First-principles data

* HgCd<sub>2</sub>MgS<sub>4</sub> (I-42m, No. 121), Cu<sub>Mg</sub> defect, substituted fraction x = 1/4: HSE (remark: doubtful: differences from other cells or methods may come from unequal k-meshes, smearings or other settings) calculated largest energy gap near the Fermi level 1.348 eV, total spin moment per cell 1 μ_B, maximum site-projected spin moment 0.324 μ_B